DFT results

According to DFT (PBEsol), TiW (Cmmm) (remark: without LO-TO splitting) has a maximum zone-center phonon frequency (no LO-TO splitting) of 240 cm-1. According to DFT (r2SCAN), Sb3B5As8 (Pm) (on the lattice of Al3B5As8) has an average nearest-neighbor distance of 2.082 angstrom and an average Sb-site bond length (first coordination sphere) of 2.579 angstrom. According to TPSS, SnSi2CGe2 (P3m1) has a computed electronic band gap of 0.00 eV. At the LAK level, PbGe2SiO8 (Imm2) (at a pressure of 4 GPa) shows a computed lowest direct bandgap of 2.222 eV. According to PET-OMat-S (machine-learned potential), Fe3RhN (Pm-3m) has a mean atomic volume of 11.3 Å3/atom. According to DFT (LDA), MoAl (Cmmm) ([100] axis strained uniaxially by +4.5%) (remark: doubtful) has a Fermi velocity averaged over the Fermi surface of 5.920 10⁵ m/s. According to PET-OMat-S (machine-learned potential), NaBiGe2P4 (I-4) has a mean atomic volume of 24.3 Å3/atom. At the MACE-MPA-0 (machine-learned potential) level, Sr2ZrSnO6 (Amm2) shows a mean atomic volume of 14.3 Å3/atom.